First-principles data

At the PBE level, Sn₂Ag₂Mn in Imma shows a magnetic moment per atom of 0.00 Bohr magnetons per atom.

According to optB88-vdW, NiCo₂Fe₃ in P4/mmm has a magnetic moment per atom of 2.00 Bohr magnetons per atom.

At the PBEsol level, MgCoAu in Amm2 (at 10 GPa) shows a magnetic moment per atom of 0.45 Bohr magnetons per atom.

At the r2SCAN level, Co₂SrNaF₇ in Imma shows a magnetic moment per atom of 0.00 Bohr magnetons per atom.

At the PBE level, MnFeAu2 in Pmmm shows a magnetic moment per atom of 0.00 Bohr magnetons per atom.

According to PBE+D2, FeMnSr₂O₆ in P4/mmm has a magnetic moment per atom of 0.68 Bohr magnetons per atom.

At the PBEsol level, MnFeCo2 in P4mm (-0.5% uniaxial strain along [100]) (remark: doubtful) shows a magnetic moment per atom of 0.61 Bohr magnetons per atom.

At the PBE+D3(BJ) level, ZnCuCl₄ in P4̄m2 ((001) plane strained biaxially by -1.5%) shows a magnetic moment per atom of 0.14 Bohr magnetons per atom.